According to r2SCAN, tetragonal Ni3Cu2Be4In (P4/nmm) has a crystal density of 6.82 g cm⁻³, a cohesive energy of 4.19 eV per atom and a density of states at the Fermi energy of 0.33 per eV per atom. According to r2SCAN, Pr2PdHfO7 (Imma) (remark: 4f moments left out) has a total magnetic moment per atom of 0.00 Bohr magnetons per atom.